DFT results

## Si2As3PO14 (space group P1), +1% biaxial strain in the (001) plane
PET-OMAD-S (machine-learned potential) results
strain energy: 1.858 meV per atom
average of the two in-plane principal stresses (tension taken as positive): 2.815 GPa

## NbW2S5Se, atomically thin sheet, ε = +3% along the shortest lattice translation, zero transverse strain
rev-vdW-DF2 results
mean density of states in a window of roughly ±0.2 eV centred on EF: 0.307 states/eV per atom
strain energy: 10.77 meV per atom
2D uniaxial stress σ (positive in tension): 3.648 N/m

## ordered PbZr0.5Ti0.5O3 (space group Pmm2), +2% (010) biaxial strain
PBE results
strain energy: 4.140 meV per atom
average of the two in-plane principal stresses (tension taken as positive): 2.398 GPa

## VTaO4 (space group I-4m2), -3% (110) biaxial strain
LAK results
mean density of states in a window of roughly ±0.2 eV centred on EF: 0.065 states/eV per atom
spin polarisation near the Fermi level: 99.66 %
max. atomic spin moment ms: 1.869 μ_B
strain energy: 19.66 meV per atom
average of the two in-plane principal stresses (tension taken as positive): -7.096 GPa

## K2TaVO6 (space group Fm-3m)
PBEsol results
compression modulus: 195 GPa

## AgInTe2 (space group P-4m2), applied [001]–[110] shear of +2.4%
PBE results
calculated band gap: 0.00 eV
lab value: unstrained AgInTe2 (I-42d): band gap = 1.0 eV

## La3Sc2N5 (space group C2/m)
PBEsol results
unit-cell edge length a: 11.78 Å
b: 3.468 Å
c lattice constant: 8.594 Å
ρ_calc: 6.261 g/cc
average nearest-neighbor distance: 2.338 Å
β angle of the conventional unit cell: 119.4 degrees

## Ti3MoSi3Ge (space group Pmm2), +2.4% (100) biaxial strain
PBEsol results
mean density of states in a window of roughly ±0.2 eV centred on EF: 0.633 states/eV per atom
average of the two in-plane principal stresses (tension taken as positive): 3.613 GPa

## AgGaSSe (space group Amm2)
PBE+D3(BJ) results
remark: without LO-TO splitting
highest Γ-point phonon frequency: 292 1/cm

## TiMo2CrB4 (space group Amm2), -2% biaxial strain in the (100) plane
PET-OMat-S (machine-learned potential) results
strain energy: 13.95 meV per atom
average of the two in-plane principal stresses (tension taken as positive): -11.85 GPa

## SrCd2Ag (space group P4/mmm)
PET-OMat-S (machine-learned potential) results
average volume per atom: 26.1 A^3/atom

## InAlO3 (space group R-3c)
MACE-MPA-0 (machine-learned potential) results
wavenumber of the lowest-lying optical phonon at the Brillouin zone centre (negative if imaginary): -147.1 1/cm